Simulation summary

Calculations on a surface Ir atom (bonded to H and 9 Ir; level with the adsorbate-free surface's top heavy atom; one of 2 alike) beside reacted SiH2Cl2 (split into Cl2Si (on Ir) and 2 × H (on Ir)) on bare (111)-oriented iridium surface (coverage = 0.98/nm2) with RPBE ΔSCF on r²SCAN+rVV10 geometries (remark: its lab check passed, but had no case like this; other products may be lower) yield a BE(Ir 4f7/2) relative to the Fermi edge with single-line experimental calibration of 60.38 eV and an Ir 4f7/2 core-level shift with respect to the substrate line of -0.43 eV.